Crystal  Symmetry  Functional  Result  expt.
AlTaO4  C2/m  r2SCAN meta-GGA  crystal density 6.41 g/cm3; energy relative to the most stable decomposition products 7 meV per atom; cohesion energy 7.02 eV per atom  AlTaO4 (alumotantite, Pbcn): density = 7.47 g/cm³
cubic GaLiMg₂  Fm3̄m  r2SCAN meta-GGA  crystal density 2.87 g/cm3; energy relative to the most stable decomposition products 3 meV per atom; cohesion energy 2.16 eV per atom; N(E_F) 0.22 per eV per atom  -